Calculated properties

Q: What does rev-vdW-DF2 give for SiF3I on the Si/Ti-terminated C54 TiSi2(131) surface (a < b < c setting)?
A: The minimum adsorbate–surface F–Ti distance is 2.31 Å, the minimum adsorbate–surface I–Ti distance is 2.96 Å, the longest F-Si bond length in the adsorbate is 1.63 Å and the d(Si–I) in the adsorbate is 2.46 Å.

Task: estimate the transition-state theory on r2SCAN+rVV10 result for MoO2Cl2 adsorbed on a full inhibitor layer of acetic acid (bound by AcOH → C2H3O2* + ½ H2; 7.4 per nm²) on clean tungsten (110) surface (1.48 nm² supercell) (remark: not checked against measurements; the adsorbed precursor is ionized, so this holds only at about one per cell; with estimated vibrations).
Answer: Arrhenius activation energy for molecular desorption (400 °C) 0.68 eV, log10 of the prefactor of molecular desorption in s⁻¹ at 400 °C 16.4, log10[k_des,mol (s⁻¹)] at 250 °C 9.8, log10[k_des,mol (s⁻¹)] at 400 °C 11.3 and log10[k_des,mol (s⁻¹)] at 550 °C 12.2

Q: What does HSE06 on r2SCAN geometries give for an In atom (bonded to 6 O at 2.11 to 2.44 Å) in In-Ga-O in the amorphous phase (In:Ga at. ratio 1:1) (quenched sample no. 4, free of defects) (remark: such values missed their lab check, which had only other elements; a learned potential made the glass)?
A: The C_Q(¹¹⁵In) is 222 MHz.

Q: What does HSE06 on r2SCAN geometries give for a Ga atom (bonded to 4 O at 1.84 to 1.88 Å) in non-crystalline In–Ga–Zn oxide with [In]:[Ga]:[Zn] = 1:2:1 (quenched sample no. 1, free of defects) (remark: such values missed their lab check; a learned potential made the glass)?
A: The ⁷¹Ga NMR quadrupolar coupling parameter C_Q is 13.3 MHz.

Q: What does DD-RSH-CAM give for the point defect Ag_i in β-silicon nitride (space group P6_3/m, #176) (remark: a lower state may be missing; a further charge may be stable; this method missed its lab check)?
A: The maximum stable charge state, q_max is 1 e and the lowest charge state that is stable is -3 e.

Q: What does ωB97M-V/SMD//B3LYP-D4 give for the reaction Si(SiH3)2F-SiH3 + OH⁻ (Si-Si cleavage, aqueous, Si cluster model) (associative pathway, 3 additional explicit waters, etchant concentration 1 mol/L) (remark: this method missed its lab check; the change with temperature is unreliable; rough, as its top isn't a saddle)?
A: The activation free energy at 80 °C (largest rise from the reactants or any earlier minimum) is 26.5 kJ/mol and the decadic logarithm of the Eyring–Polanyi rate per bond in s⁻¹ at 80 °C with etchant at 1 mol dm⁻³ is 8.9.

Q: What does LAK on r2SCAN geometries give for an O atom (bonded to 3 In and 1 Zn; 2.87 Å from the defect) at interstitial H (charge -1; as a hydroxyl; nearest metals In at 2.5 Å, Zn at 2.5 Å, In at 2.6 Å, In at 2.6 Å and Zn at 2.7 Å) in non-crystalline In–Ga–Zn oxide with [In]:[Ga]:[Zn] = 2:1:1 (remark: such values missed their lab check; a learned potential made the glass; metals trap two of the electrons, and in HSE06 such forms are almost never as stable as charge +1)?
A: The ¹⁷O quadrupole coupling constant (C_Q) is 2.69 MHz.

Task: estimate the ωB97X-D3(BJ) result for gaseous Zn(OtBu) (name: (tert-butoxo)zinc).
Answer: distance between Zn and O 1.825 Å

Task: estimate the rev-vdW-DF2 result for CH-covered Si-terminated PtSi(011) (cell axes b < a < c) (surface cell area 1.58 nm²) (remark: the surface itself rearranges; lies above a mixture of thinner and denser layers in rev-vdW-DF2).
Answer: electron work function at a surface coverage of 2.5 nm⁻² 4.60 eV, Δq_Bader per adsorbate (mean, negative for electron gain) at 2.5 nm⁻² -1.22 e, electron work function at a surface coverage of 5.1 nm⁻² 4.33 eV, Δq_Bader per adsorbate (mean, negative for electron gain) at 5.1 nm⁻² -1.34 e, electron work function at a surface coverage of 8.9 nm⁻² 4.17 eV and Δq_Bader per adsorbate (mean, negative for electron gain) at 8.9 nm⁻² -1.28 e

Q: What does transition-state theory with Eckart tunneling on r2SCAN-D4//ωB97X-D3(BJ) give for the gas-phase reaction Hf(CH3O)3Cp + Si(OH)2(OSiH3)2 → Hf(OSi(OH)(OSiH3)2)(CH3O)3 + CpH (second reactant: a molecular model of a geminal silanol; surface modeled: silica) (remark: not checked against measurements)?
A: The log10(k∞/cm³ molecule⁻¹ s⁻¹) at 100 °C is -19.0, the log10(k∞/cm³ molecule⁻¹ s⁻¹) at 200 °C is -18.8, the log10(k∞/cm³ molecule⁻¹ s⁻¹) at 300 °C is -18.7 and the log10(k∞/cm³ molecule⁻¹ s⁻¹) at 400 °C is -18.6.

Q: What does rev-vdW-DF2 give for the transition state for diffusion of N into the Al-terminated θ-CuAl2(001) surface (θ_N = 1.4 atoms/nm², between the lowest energy minima in the depth ranges 0–2.15 Å and 2.15–5 Å)?
A: The N local-mode frequency, lower of two normal to the migration path, host frozen is 486 1/cm and the ν⊥(N) (higher of two modes perpendicular to the path, fixed host) is 561 1/cm.

Q: What does rev-vdW-DF2 give for the elementary step NH3* + I* → NH2* + HI* on Mo(110) (remark: not checked against measurements)?
A: The reaction energy with each species adsorbed separately is 1.61 eV.